Task: estimate the PBEsol ΔSCF on r2SCAN+rVV10 geometries result for an S atom (bonded to 4 F, and to Ir of the surface) of intact adsorbed SF4 on Ir(111) with a quarter monolayer of O adsorbed at fcc hollows in a (2×2) pattern (adsorbate coverage of 0.98 per nm²) (remark: not checked against measurements; at best metastable, as a reacted form is lower).
Answer: core-level S 2p3/2 binding-energy shift (relative to S bonded to 4 F in gaseous SF4, after adding the adsorbate-free surface's work function) -3.23 eV

Task: estimate the r2SCAN+rVV10 result for BF3-adsorbed hydroxylated m-HfO2 (001) surface, 7.6 bridging OH groups/nm² (molecular adsorbate, areal density 0.95 nm⁻²).
Answer: deformation energy of the surface 0.75 eV, deformation energy of the adsorbate 2.24 eV, interaction energy of the deformed adsorbate and surface -4.91 eV, nonlocal dispersion term of the adsorption energy -0.26 eV, zero-point energy change on adsorption 0.04 eV and highest harmonic wavenumber of the adsorbate 1175 cm-1

Q: What does r2SCAN+rVV10 give for a single Mn adatom on diamond(111), with one H on each top C atom (remark: this method missed its lab check on metal adatoms)?
A: The adsorption energy from the free atom (negative if bound) is -0.177 eV.

Q: What does r2SCAN+rVV10 give for a 3-atom Re cluster on monolayer WS2 (lowest form found, unreacted with the surface) (remark: this method missed its lab check; the intact adatom is only metastable; rests on an intact structure that is metastable against reacting with the surface)?
A: The binding energy per atom against isolated adatoms (positive if bound) is 2.43 eV and the energy to detach one atom as an isolated adatom is 3.95 eV.